Relaxed structures from a DFT study of C on Si's site at the C core of the basal 90° Shockley partial in SiC (P63mc)

They can include metastable forms and reference structures, such as a clean host or a free molecule. Learned potentials proposed many of the starting structures, and made any amorphous part.

The defect in the dipole's cell (C449Si447), relaxed in r2SCAN:
896
Lattice="19.5527 -20.1928 -1.5565 17.7566 20.1928 1.5522 0 0 12.3107" pbc="T T T"
Si 8.912 -2.367 -0.162
C 17.581 -17.965 -0.015
Si 19.372 -17.343 -0.011
C 19.456 -15.45 -0.012
Si 15.94 -14.795 -0.012
Si 21.245 -14.826 -0.014
C 15.97 -12.904 -0.011
C 21.284 -12.923 -0.015
Si 14.205 -12.274 -0.011
Si 19.512 -12.289 -0.013
Si 24.854 -12.315 -0.022
C 14.203 -10.4 -0.011
C 19.52 -10.396 -0.012
C 24.866 -10.402 -0.016
Si 12.427 -9.788 -0.012
Si 17.742 -9.765 -0.011
Si 23.084 -9.758 -0.013
Si 28.434 -9.763 -0.017
C 12.408 -7.914 -0.016
C 17.718 -7.872 -0.009
C 23.076 -7.846 -0.01
C 28.443 -7.832 -0.01
Si 8.876 -7.341 -0.027
Si 14.168 -7.281 -0.01
Si 19.488 -7.241 -0.009
Si 24.858 -7.2 -0.009
Si 30.237 -7.206 -0.018
C 8.874 -5.486 -0.048
C 14.124 -5.403 -0.006
C 19.433 -5.351 -0.007
C 24.829 -5.287 -0.003
C 30.264 -5.288 -0.021
Si 10.627 -4.881 -0.009
Si 5.431 -4.775 0.017
Si 15.868 -4.747 -0.005
Si 21.199 -4.707 -0.009
Si 32.086 -4.689 -0.012
Si 26.619 -4.619 0.031
C 10.597 -3.048 0.018
C 15.763 -2.856 0.002
C 21.082 -2.811 -0.011
C 32.169 -2.783 -0.017
Si 13.976 -2.252 0.006
Si 19.261 -2.197 -0.005
Si 24.64 -2.116 0.012
Si 30.379 -2.108 -0.029
C 13.774 -0.365 0.029
C 19.052 -0.312 -0.002
C 36.016 -0.303 -0.007
C 26.564 -2.684 0.091
Si 3.838 -2.23 0.053
C 4.051 -0.343 0.069
Si 5.923 0.187 0.124
Si 11.979 0.23 0.074
C 5.596 -2.854 0.164
Si 27.17 0.538 0.371
Si 9.383 0.192 1.2
C 7.866 -2.972 1.381
Si 25.078 0.534 1.405
C 8.97 2.086 1.412
C 20.234 -17.981 1.531
C 22.121 -15.469 1.526
C 16.807 -15.432 1.526
Si 23.923 -14.86 1.517
Si 18.585 -14.809 1.526
C 13.325 -12.881 1.529
C 18.623 -12.913 1.526
C 23.955 -12.946 1.518
Si 16.856 -12.281 1.526
Si 22.18 -12.299 1.524
C 11.547 -10.408 1.528
C 16.859 -10.397 1.527
C 22.191 -10.397 1.526
C 27.54 -10.411 1.521
Si 9.771 -9.804 1.526
Si 15.083 -9.775 1.528
Si 20.408 -9.763 1.528
Si 25.761 -9.757 1.523
C 9.761 -7.938 1.514
C 15.06 -7.892 1.527
C 20.39 -7.863 1.53
C 25.762 -7.834 1.529
Si 11.526 -7.322 1.528
Si 16.822 -7.256 1.53
Si 22.166 -7.227 1.529
Si 27.55 -7.189 1.534
C 6.253 -5.482 1.518
C 11.502 -5.462 1.531
C 16.768 -5.37 1.533
C 22.117 -5.331 1.531
C 27.558 -5.269 1.546
Si 7.986 -4.852 1.462
Si 13.234 -4.785 1.531
Si 18.523 -4.726 1.532
Si 23.891 -4.677 1.533
Si 29.387 -4.656 1.532
C 2.891 -2.868 1.541
C 13.151 -2.894 1.543
C 18.406 -2.832 1.534
C 23.774 -2.782 1.536
C 29.457 -2.759 1.533
C 6.408 -2.368 1.536
Si 11.377 -2.306 1.53
Si 16.603 -2.216 1.542
Si 21.935 -2.175 1.533
Si 33.123 -2.173 1.526
C 1.347 -0.315 1.549
C 21.69 -0.293 1.531
C 33.364 -0.28 1.5
Si 19.891 0.328 1.541
Si 35.166 0.336 1.523
Si 29.928 0.395 1.524
C 3.353 2.193 1.548
C 14.381 2.179 1.549
C 19.724 2.221 1.542
Si 5.186 2.778 1.538
Si 10.752 2.753 1.513
Si 16.153 2.822 1.545
Si 21.468 2.866 1.54
Si 31.859 2.894 1.543
C 5.252 4.684 1.532
C 10.687 4.657 1.528
C 16.067 4.713 1.542
C 21.396 4.75 1.546
C 31.921 4.78 1.543
Si 7.057 5.301 1.505
Si 12.469 5.315 1.538
Si 17.838 5.357 1.543
Si 28.426 5.459 1.549
C 7.078 7.224 1.524
C 12.444 7.226 1.54
C 17.799 7.252 1.543
C 23.119 7.284 1.548
C 28.426 7.324 1.544
Si 10.655 7.852 1.536
Si 16.014 7.871 1.543
Si 21.342 7.889 1.545
Si 26.651 7.917 1.55
C 10.659 9.771 1.54
C 16.009 9.766 1.544
C 21.33 9.767 1.543
C 26.643 9.778 1.541
Si 14.231 10.403 1.543
Si 19.561 10.401 1.544
Si 24.867 10.385 1.541
C 14.255 12.31 1.546
C 19.579 12.294 1.545
C 24.865 12.251 1.537
Si 16.045 12.931 1.547
Si 21.356 12.91 1.545
C 16.102 14.825 1.549
C 21.407 14.798 1.55
Si 27.663 -2.093 1.607
C 11.138 -0.418 1.596
C 16.386 -0.33 1.558
Si 3.152 0.304 1.564
Si 14.565 0.286 1.583
C 30.084 2.289 1.558
C 24.911 2.387 1.552
Si 26.662 2.992 1.603
C 26.665 4.848 1.574
Si 23.147 5.405 1.552
Si 17.899 15.452 1.55
C 18.015 17.348 1.556
Si 16.265 17.995 1.551
C 6.702 -0.73 1.742
C 28.157 -0.239 1.737
C 8.229 -0.571 2.44
C 5.605 -2.887 2.899
Si 8.763 -2.366 2.898
Si 8.877 -7.332 3.043
C 8.866 -5.467 3.014
Si 5.432 -4.791 3.034
Si 10.607 -4.83 3.047
C 10.54 -2.938 3.044
Si 3.836 -2.245 3.037
Si 24.681 -2.12 3.045
C 24.408 -0.237 3.002
C 30.822 -0.249 3.014
Si 22.552 0.36 3.05
C 6.08 2.086 3.042
Si 7.944 2.707 2.962
C 7.954 4.633 3.022
C 17.577 -17.965 3.065
Si 19.369 -17.342 3.068
C 19.454 -15.449 3.065
Si 15.95 -14.782 3.067
Si 21.243 -14.825 3.063
C 15.977 -12.897 3.067
C 21.282 -12.923 3.063
Si 14.208 -12.276 3.069
Si 19.511 -12.289 3.065
Si 24.856 -12.317 3.055
C 14.205 -10.403 3.068
C 19.52 -10.397 3.067
C 24.867 -10.403 3.062
Si 12.43 -9.793 3.066
Si 17.741 -9.767 3.067
Si 23.085 -9.759 3.065
Si 28.433 -9.762 3.063
C 12.415 -7.924 3.061
C 17.717 -7.874 3.069
C 23.076 -7.847 3.068
C 28.443 -7.832 3.073
Si 14.17 -7.282 3.064
Si 19.487 -7.242 3.069
Si 24.859 -7.201 3.068
Si 30.237 -7.206 3.075
C 14.127 -5.405 3.065
C 19.431 -5.352 3.071
C 24.831 -5.29 3.069
C 30.266 -5.289 3.083
Si 15.868 -4.745 3.071
Si 21.197 -4.708 3.07
Si 32.092 -4.697 3.074
Si 26.622 -4.621 3.075
C 15.761 -2.852 3.078
C 21.076 -2.816 3.071
C 32.188 -2.802 3.078
C 26.572 -2.688 3.078
Si 13.969 -2.246 3.085
Si 19.258 -2.199 3.074
Si 30.417 -2.112 3.07
C 3.971 -0.353 3.102
C 13.692 -0.364 3.139
C 19.042 -0.315 3.073
C 36.006 -0.302 3.074
Si 5.769 0.179 3.124
Si 0.508 0.321 3.092
Si 17.243 0.312 3.086
Si 32.566 0.361 3.052
C 11.663 2.12 3.084
C 17.069 2.205 3.082
C 22.353 2.247 3.082
C 32.712 2.255 3.076
C 27.527 2.377 3.149
Si 2.489 2.828 3.089
Si 13.452 2.783 3.089
Si 18.824 2.844 3.079
Si 24.07 2.93 3.102
Si 34.487 2.87 3.076
Si 29.277 2.999 3.093
C 13.377 4.681 3.079
C 18.741 4.731 3.081
C 24.03 4.802 3.102
C 29.3 4.852 3.083
Si 9.758 5.275 3.062
Si 15.157 5.336 3.082
Si 20.5 5.375 3.083
Si 25.782 5.446 3.108
Si 31.07 5.437 3.082
C 9.758 7.205 3.073
C 15.123 7.24 3.082
C 20.464 7.264 3.083
C 25.77 7.312 3.092
Si 7.978 7.859 3.067
Si 13.333 7.86 3.081
Si 18.684 7.881 3.082
Si 23.994 7.905 3.087
Si 29.31 7.921 3.083
C 13.333 9.767 3.082
C 18.675 9.769 3.082
C 23.983 9.772 3.081
Si 11.554 10.419 3.08
Si 16.901 10.401 3.083
Si 22.21 10.391 3.082
C 11.571 12.343 3.084
C 16.923 12.299 3.084
C 22.217 12.269 3.081
Si 18.705 12.922 3.084
Si 23.989 12.858 3.075
Si 13.37 12.952 3.084
C 18.76 14.811 3.087
C 13.416 14.852 3.085
Si 20.544 15.435 3.085
Si 15.228 15.468 3.087
C 15.336 17.367 3.088
Si 18.919 17.983 3.095
Si 11.813 0.221 3.187
Si 27.876 0.564 3.444
Si 8.324 0.198 4.278
C 8.063 -3.009 4.503
Si 29.972 0.54 4.473
C 8.795 2.07 4.492
C 20.235 -17.981 4.604
C 22.122 -15.469 4.599
C 16.805 -15.435 4.605
Si 23.923 -14.86 4.59
Si 18.585 -14.81 4.606
C 13.322 -12.888 4.607
C 18.623 -12.914 4.605
C 23.955 -12.946 4.592
Si 16.857 -12.281 4.607
Si 22.18 -12.299 4.6
C 11.548 -10.407 4.605
C 16.859 -10.397 4.607
C 22.191 -10.397 4.603
C 27.539 -10.412 4.598
Si 9.771 -9.804 4.599
Si 15.083 -9.773 4.606
Si 20.409 -9.762 4.605
Si 25.761 -9.757 4.601
C 9.761 -7.939 4.583
C 15.059 -7.889 4.606
C 20.392 -7.861 4.607
C 25.761 -7.832 4.607
Si 11.524 -7.32 4.59
Si 16.821 -7.255 4.607
Si 22.169 -7.224 4.607
Si 27.545 -7.18 4.612
C 11.499 -5.455 4.582
C 6.254 -5.446 4.587
C 16.767 -5.37 4.61
C 22.123 -5.326 4.609
C 27.536 -5.245 4.625
Si 8.02 -4.865 4.559
Si 13.24 -4.796 4.603
Si 18.522 -4.726 4.61
Si 23.902 -4.67 4.607
Si 29.341 -4.605 4.609
C 2.936 -2.865 4.596
C 13.165 -2.916 4.609
C 18.405 -2.833 4.613
C 23.807 -2.767 4.599
C 29.34 -2.631 4.605
Si 11.394 -2.364 4.62
Si 6.391 -2.299 4.564
Si 16.604 -2.216 4.617
Si 21.946 -2.173 4.603
Si 33.134 -2.174 4.609
C 1.368 -0.32 4.638
C 16.4 -0.33 4.624
C 21.691 -0.293 4.58
C 33.365 -0.282 4.606
Si 14.59 0.287 4.64
Si 19.889 0.328 4.602
Si 35.164 0.337 4.616
Si 25.118 0.387 4.6
C 3.372 2.182 4.628
C 14.397 2.18 4.622
C 19.719 2.22 4.617
C 24.958 2.285 4.633
C 30.142 2.391 4.622
Si 10.682 2.681 4.595
Si 5.209 2.757 4.613
Si 16.16 2.825 4.621
Si 21.461 2.865 4.618
Si 31.893 2.937 4.618
C 10.654 4.617 4.608
C 5.261 4.669 4.605
C 16.072 4.715 4.619
C 21.393 4.752 4.622
C 31.941 4.809 4.619
Si 7.065 5.286 4.582
Si 12.452 5.295 4.615
Si 17.84 5.358 4.62
Si 23.14 5.417 4.628
Si 28.426 5.448 4.632
C 7.081 7.216 4.601
C 12.436 7.215 4.617
C 17.8 7.253 4.621
C 23.115 7.292 4.626
C 28.426 7.317 4.624
Si 10.653 7.853 4.613
Si 16.015 7.872 4.62
Si 21.34 7.892 4.623
Si 26.651 7.916 4.628
C 10.658 9.772 4.617
C 16.009 9.767 4.621
C 21.328 9.768 4.622
C 26.643 9.776 4.618
Si 14.232 10.405 4.62
Si 19.56 10.401 4.622
Si 24.868 10.385 4.62
C 14.255 12.312 4.622
C 19.577 12.293 4.622
C 24.866 12.254 4.614
Si 16.045 12.932 4.623
Si 21.354 12.907 4.619
C 16.102 14.826 4.625
C 21.405 14.793 4.617
Si 17.899 15.453 4.626
C 18.013 17.35 4.631
Si 16.261 17.995 4.63
Si 27.38 -2.064 4.674
C 6.591 -0.412 4.685
Si 3.185 0.292 4.661
Si 26.669 2.973 4.676
C 26.662 4.834 4.65
C 11.016 -0.534 4.834
C 26.894 -0.232 4.799
C 9.475 -0.554 5.506
Si 8.97 -2.384 5.974
C 17.583 -17.966 6.14
Si 19.374 -17.344 6.144
C 19.457 -15.451 6.143
Si 15.94 -14.795 6.144
Si 21.246 -14.827 6.141
C 15.97 -12.904 6.144
C 21.285 -12.924 6.14
Si 14.205 -12.273 6.144
Si 19.513 -12.289 6.142
Si 24.854 -12.316 6.133
C 14.203 -10.4 6.144
C 19.52 -10.396 6.144
C 24.865 -10.402 6.139
Si 12.427 -9.788 6.143
Si 17.741 -9.765 6.145
Si 23.084 -9.758 6.142
Si 28.434 -9.762 6.138
C 12.407 -7.913 6.138
C 17.718 -7.872 6.146
C 23.076 -7.846 6.146
C 28.444 -7.832 6.146
Si 8.88 -7.35 6.122
Si 14.167 -7.28 6.145
Si 19.488 -7.241 6.146
Si 24.858 -7.2 6.146
Si 30.237 -7.206 6.138
C 8.886 -5.502 6.095
C 14.123 -5.403 6.147
C 19.432 -5.351 6.148
C 30.264 -5.289 6.134
Si 10.639 -4.885 6.138
Si 5.41 -4.81 6.13
Si 15.868 -4.747 6.149
Si 21.198 -4.707 6.147
Si 32.086 -4.689 6.144
C 10.648 -3.054 6.148
C 5.498 -2.926 6.112
C 21.081 -2.811 6.145
C 32.17 -2.783 6.139
Si 30.38 -2.108 6.127
C 24.232 -0.261 6.104
C 36.018 -0.304 6.148
C 30.646 -0.216 6.079
Si 22.488 0.351 6.13
Si 32.5 0.371 6.124
C 11.687 2.12 6.139
Si 7.954 2.715 6.083
C 7.959 4.639 6.12
Si 9.759 5.28 6.142
Si 7.978 7.86 6.144
Si 23.989 12.876 6.149
C 24.829 -5.287 6.152
Si 26.619 -4.619 6.186
C 15.764 -2.856 6.155
C 26.564 -2.684 6.247
Si 13.977 -2.254 6.157
Si 3.802 -2.238 6.158
Si 19.26 -2.198 6.151
Si 24.64 -2.116 6.168
C 13.778 -0.366 6.182
C 4.058 -0.347 6.223
C 19.052 -0.312 6.153
Si 11.985 0.227 6.225
Si 0.506 0.32 6.164
Si 17.237 0.311 6.167
C 6.102 2.131 6.177
C 17.066 2.204 6.163
C 22.345 2.246 6.152
C 32.7 2.257 6.155
C 27.515 2.355 6.228
Si 2.489 2.829 6.162
Si 13.464 2.794 6.152
Si 18.824 2.841 6.159
Si 24.065 2.934 6.155
Si 29.268 2.947 6.176
Si 34.483 2.867 6.157
C 13.382 4.688 6.154
C 18.74 4.729 6.16
C 24.027 4.804 6.16
C 29.293 4.821 6.169
Si 15.16 5.339 6.156
Si 20.5 5.373 6.161
Si 25.782 5.444 6.182
Si 31.063 5.426 6.16
C 9.759 7.208 6.15
C 15.124 7.241 6.158
C 20.463 7.263 6.162
C 25.769 7.311 6.169
Si 13.335 7.86 6.155
Si 18.684 7.88 6.16
Si 23.994 7.905 6.165
Si 29.31 7.922 6.161
C 13.335 9.765 6.157
C 18.674 9.767 6.16
C 23.983 9.772 6.159
Si 11.557 10.414 6.157
Si 16.901 10.401 6.16
Si 22.212 10.393 6.159
C 11.577 12.332 6.162
C 16.923 12.3 6.162
C 22.218 12.274 6.158
Si 13.372 12.949 6.163
Si 18.705 12.922 6.161
C 13.423 14.848 6.167
C 18.764 14.813 6.162
Si 20.554 15.433 6.158
Si 15.231 15.467 6.166
C 15.343 17.364 6.169
Si 18.941 17.978 6.162
Si 5.934 0.236 6.273
Si 27.17 0.538 6.527
Si 9.401 0.205 7.351
C 8.071 -3.027 7.521
Si 8.027 -4.875 7.616
Si 25.078 0.535 7.56
C 8.967 2.094 7.563
C 20.236 -17.982 7.687
C 22.122 -15.469 7.682
C 16.807 -15.432 7.681
Si 23.923 -14.859 7.675
Si 18.586 -14.809 7.681
C 13.325 -12.881 7.684
C 18.623 -12.913 7.681
C 23.955 -12.945 7.675
Si 16.856 -12.281 7.682
Si 22.18 -12.299 7.679
C 11.547 -10.407 7.684
C 16.858 -10.397 7.682
C 22.191 -10.397 7.681
C 27.54 -10.411 7.676
Si 9.771 -9.804 7.681
Si 15.082 -9.774 7.683
Si 20.408 -9.763 7.683
Si 25.761 -9.757 7.679
C 9.761 -7.939 7.67
C 15.059 -7.891 7.683
C 20.39 -7.863 7.685
C 25.762 -7.834 7.684
Si 11.525 -7.322 7.684
Si 16.82 -7.255 7.685
Si 22.166 -7.227 7.685
Si 27.55 -7.189 7.689
C 11.503 -5.461 7.688
C 6.254 -5.449 7.674
C 16.766 -5.369 7.689
C 22.117 -5.331 7.687
C 27.558 -5.269 7.701
Si 13.235 -4.785 7.687
Si 18.521 -4.726 7.688
Si 23.891 -4.677 7.689
Si 29.387 -4.656 7.687
C 2.904 -2.87 7.696
C 13.16 -2.895 7.699
C 18.404 -2.832 7.691
C 23.773 -2.782 7.691
C 29.458 -2.759 7.688
Si 6.375 -2.359 7.682
Si 11.389 -2.31 7.684
Si 16.599 -2.216 7.698
Si 21.935 -2.175 7.689
Si 33.128 -2.174 7.682
C 11.149 -0.421 7.746
C 1.351 -0.318 7.704
C 16.386 -0.331 7.715
C 21.69 -0.293 7.686
C 33.366 -0.281 7.655
Si 3.156 0.301 7.72
Si 14.564 0.284 7.739
Si 19.89 0.328 7.696
Si 35.168 0.335 7.678
Si 29.928 0.395 7.679
C 3.357 2.191 7.702
C 14.38 2.177 7.705
C 19.724 2.221 7.698
C 30.084 2.289 7.714
C 24.911 2.387 7.708
Si 5.185 2.791 7.694
Si 10.752 2.756 7.668
Si 16.152 2.822 7.701
Si 21.468 2.866 7.696
Si 31.859 2.894 7.699
C 5.252 4.691 7.686
C 10.688 4.659 7.684
C 16.067 4.713 7.697
C 21.396 4.75 7.701
C 26.665 4.848 7.73
C 31.921 4.781 7.698
Si 7.058 5.303 7.659
Si 12.469 5.316 7.693
Si 17.838 5.356 7.698
Si 23.147 5.405 7.708
Si 28.426 5.46 7.704
C 7.079 7.226 7.679
C 12.444 7.227 7.695
C 17.799 7.252 7.698
C 23.119 7.285 7.704
C 28.425 7.325 7.699
Si 10.655 7.853 7.691
Si 16.014 7.871 7.698
Si 21.342 7.889 7.701
Si 26.65 7.919 7.705
C 10.659 9.772 7.696
C 16.009 9.766 7.699
C 21.33 9.768 7.699
C 26.642 9.781 7.695
Si 14.231 10.403 7.698
Si 19.559 10.398 7.699
Si 24.866 10.389 7.696
C 14.255 12.31 7.701
C 19.574 12.289 7.7
C 24.862 12.259 7.69
Si 16.045 12.931 7.701
Si 21.349 12.901 7.698
C 16.104 14.825 7.704
C 21.393 14.782 7.698
Si 17.903 15.451 7.703
C 18.027 17.347 7.704
Si 16.272 17.994 7.704
Si 27.663 -2.093 7.763
Si 26.662 2.992 7.758
C 6.745 -0.525 7.908
C 28.157 -0.239 7.892
C 8.274 -0.525 8.623
Si 8.803 -2.353 9.063
Si 7.943 2.718 9.122
C 17.577 -17.965 9.22
Si 19.369 -17.342 9.222
C 19.454 -15.449 9.22
Si 15.95 -14.781 9.222
Si 21.243 -14.825 9.219
C 15.976 -12.896 9.222
C 21.283 -12.922 9.218
Si 14.208 -12.275 9.224
Si 19.511 -12.289 9.22
Si 24.856 -12.316 9.212
C 14.205 -10.402 9.223
C 19.519 -10.396 9.222
C 24.867 -10.402 9.218
Si 12.429 -9.791 9.222
Si 17.74 -9.766 9.223
Si 23.085 -9.759 9.22
Si 28.433 -9.762 9.218
C 12.413 -7.922 9.219
C 17.717 -7.873 9.224
C 23.076 -7.847 9.223
C 28.443 -7.832 9.228
Si 8.879 -7.335 9.205
Si 14.168 -7.281 9.221
Si 19.487 -7.242 9.224
Si 24.859 -7.201 9.223
Si 30.237 -7.206 9.23
C 8.874 -5.476 9.18
C 14.125 -5.403 9.224
C 19.431 -5.352 9.227
C 24.832 -5.29 9.224
C 30.266 -5.289 9.239
Si 5.411 -4.813 9.229
Si 10.612 -4.828 9.208
Si 15.867 -4.745 9.229
Si 21.196 -4.708 9.226
Si 32.093 -4.697 9.229
Si 26.622 -4.621 9.23
C 10.567 -2.934 9.215
C 15.758 -2.852 9.237
C 21.075 -2.816 9.226
C 32.19 -2.802 9.233
C 26.572 -2.688 9.234
Si 3.796 -2.246 9.242
Si 13.963 -2.248 9.247
Si 19.257 -2.199 9.23
Si 24.681 -2.12 9.2
Si 30.418 -2.112 9.224
C 19.042 -0.315 9.229
C 36.008 -0.303 9.23
C 24.408 -0.237 9.157
C 30.823 -0.249 9.169
Si 0.51 0.319 9.248
Si 17.242 0.311 9.242
Si 22.552 0.36 9.205
Si 32.567 0.36 9.206
C 6.072 2.126 9.218
C 11.66 2.119 9.24
C 17.068 2.205 9.237
C 22.354 2.247 9.237
C 32.712 2.255 9.231
Si 2.491 2.827 9.246
Si 13.451 2.782 9.244
Si 18.824 2.844 9.234
Si 34.487 2.87 9.23
Si 29.277 3 9.249
C 7.955 4.64 9.178
C 13.377 4.681 9.235
C 18.74 4.731 9.236
C 29.3 4.852 9.239
Si 9.759 5.278 9.218
Si 15.157 5.336 9.237
Si 20.5 5.375 9.238
Si 31.07 5.437 9.237
C 9.759 7.207 9.228
C 15.123 7.24 9.237
C 20.464 7.264 9.239
C 25.77 7.314 9.248
Si 7.978 7.86 9.223
Si 13.334 7.861 9.236
Si 18.684 7.88 9.237
Si 23.994 7.907 9.243
Si 29.31 7.921 9.239
C 13.334 9.768 9.238
C 18.674 9.767 9.238
C 23.984 9.775 9.237
Si 11.555 10.419 9.236
Si 16.9 10.401 9.238
Si 22.211 10.394 9.237
C 11.572 12.344 9.239
C 16.922 12.299 9.24
C 22.217 12.273 9.237
Si 18.703 12.92 9.24
Si 23.988 12.875 9.231
Si 13.371 12.952 9.239
C 18.761 14.809 9.242
C 13.418 14.852 9.24
Si 20.546 15.428 9.241
Si 15.231 15.468 9.242
C 15.344 17.366 9.243
Si 18.926 17.979 9.249
C 5.503 -2.937 9.256
C 13.69 -0.366 9.298
C 3.975 -0.349 9.263
Si 5.767 0.236 9.296
Si 11.812 0.219 9.343
C 27.527 2.378 9.304
Si 24.07 2.93 9.257
C 24.03 4.802 9.257
Si 25.782 5.447 9.263
Si 27.877 0.565 9.599
Si 8.335 0.219 10.444
C 8.058 -3.002 10.65
Si 29.972 0.54 10.627
C 9.76 -7.936 10.747
Si 11.523 -7.317 10.75
C 11.496 -5.451 10.746
Si 8.018 -4.858 10.716
C 21.691 -0.293 10.736
C 8.796 2.083 10.653
Si 7.065 5.288 10.741
C 20.232 -17.979 10.76
C 22.12 -15.467 10.756
C 16.805 -15.434 10.76
Si 23.922 -14.857 10.75
Si 18.585 -14.81 10.761
C 13.322 -12.888 10.763
C 18.623 -12.913 10.76
C 23.954 -12.944 10.75
Si 16.856 -12.281 10.762
Si 22.179 -12.298 10.756
C 11.547 -10.407 10.761
C 16.858 -10.397 10.762
C 22.191 -10.397 10.759
C 27.539 -10.412 10.753
Si 9.771 -9.802 10.758
Si 15.083 -9.773 10.761
Si 20.409 -9.762 10.76
Si 25.761 -9.756 10.757
C 15.059 -7.889 10.761
C 20.392 -7.861 10.762
C 25.761 -7.832 10.762
Si 16.821 -7.255 10.763
Si 22.169 -7.224 10.762
Si 27.545 -7.18 10.767
C 6.253 -5.441 10.769
C 16.767 -5.37 10.766
C 22.123 -5.326 10.764
C 27.536 -5.244 10.78
Si 13.237 -4.795 10.764
Si 18.521 -4.726 10.766
Si 23.902 -4.67 10.762
Si 29.341 -4.605 10.764
C 2.936 -2.863 10.8
C 13.156 -2.915 10.779
C 18.404 -2.833 10.769
C 23.807 -2.766 10.754
C 29.341 -2.631 10.76
Si 11.382 -2.365 10.797
Si 6.389 -2.29 10.813
Si 16.603 -2.216 10.774
Si 21.946 -2.173 10.758
Si 33.135 -2.174 10.763
Si 27.38 -2.064 10.829
C 6.594 -0.403 10.834
C 1.366 -0.319 10.796
C 16.399 -0.33 10.78
C 33.365 -0.282 10.761
Si 3.182 0.295 10.821
Si 14.588 0.287 10.797
Si 19.889 0.328 10.758
Si 35.164 0.337 10.771
Si 25.118 0.387 10.755
C 3.371 2.184 10.788
C 14.396 2.181 10.778
C 19.719 2.221 10.772
C 24.958 2.286 10.788
C 30.142 2.391 10.777
Si 10.682 2.685 10.752
Si 5.208 2.764 10.785
Si 16.16 2.825 10.776
Si 21.461 2.866 10.773
Si 31.893 2.937 10.773
Si 26.669 2.974 10.831
C 10.655 4.619 10.763
C 5.26 4.675 10.771
C 16.072 4.715 10.775
C 21.393 4.752 10.777
C 26.662 4.835 10.805
C 31.941 4.809 10.774
Si 12.452 5.296 10.77
Si 17.84 5.358 10.776
Si 23.14 5.418 10.783
Si 28.425 5.449 10.787
C 7.081 7.217 10.758
C 12.436 7.216 10.772
C 17.8 7.253 10.776
C 23.115 7.293 10.78
C 28.425 7.318 10.78
Si 10.653 7.854 10.768
Si 16.015 7.872 10.775
Si 21.34 7.893 10.778
Si 26.651 7.918 10.784
C 10.659 9.772 10.773
C 16.009 9.767 10.776
C 21.328 9.77 10.777
C 26.642 9.78 10.775
Si 14.232 10.405 10.776
Si 19.558 10.399 10.777
Si 24.867 10.391 10.776
C 14.255 12.313 10.778
C 19.574 12.289 10.778
C 24.863 12.265 10.773
Si 16.045 12.932 10.779
Si 21.348 12.901 10.777
C 16.104 14.827 10.781
C 21.393 14.781 10.779
Si 17.903 15.452 10.784
C 18.026 17.35 10.794
Si 16.268 17.994 10.787
C 11.009 -0.534 10.997
C 26.894 -0.232 10.954
C 9.467 -0.547 11.67
C 30.645 -0.216 12.234
Si 7.954 2.712 12.245
C 24.232 -0.261 12.259
Si 0.503 0.322 12.321
Si 17.237 0.312 12.322
Si 22.488 0.351 12.285
Si 32.5 0.371 12.279
C 6.107 2.105 12.347
C 11.688 2.122 12.295
C 17.066 2.204 12.318
C 22.345 2.246 12.308
C 32.7 2.257 12.31
Si 2.486 2.832 12.319
Si 13.464 2.795 12.308
Si 18.824 2.841 12.314
Si 24.065 2.934 12.311
Si 29.269 2.947 12.331
Si 34.483 2.867 12.312
C 7.958 4.637 12.279
C 13.382 4.688 12.31
C 18.74 4.73 12.315
C 24.027 4.804 12.315
C 29.293 4.821 12.324
Si 9.759 5.279 12.298
Si 15.16 5.339 12.312
Si 20.5 5.374 12.316
Si 25.782 5.444 12.337
Si 31.063 5.426 12.315
C 9.759 7.208 12.306
C 15.124 7.241 12.313
C 20.463 7.263 12.317
C 25.769 7.312 12.324
Si 7.978 7.86 12.3
Si 13.335 7.86 12.31
Si 18.684 7.88 12.316
Si 23.993 7.905 12.319
Si 29.309 7.923 12.316
C 13.335 9.766 12.313
C 18.674 9.768 12.317
C 23.983 9.772 12.314
Si 11.557 10.414 12.313
Si 16.901 10.401 12.316
Si 22.212 10.394 12.316
C 11.577 12.332 12.317
C 16.923 12.3 12.318
C 22.218 12.275 12.316
Si 13.372 12.949 12.319
Si 18.705 12.923 12.318
Si 23.988 12.879 12.317
C 13.423 14.848 12.322
C 18.765 14.813 12.322
Si 20.555 15.434 12.325
Si 15.231 15.467 12.321
C 15.343 17.365 12.324
Si 18.941 17.979 12.341
C 27.515 2.355 12.383
